DFT results

Within r2SCAN, B diffusion along the Σ3 (111)[1-10] symmetric tilt grain boundary in bcc Mo (remark: this method missed its lab check) is found to have a segregation energy from its most stable site in bulk Mo (negative if bound) of -2.84 eV.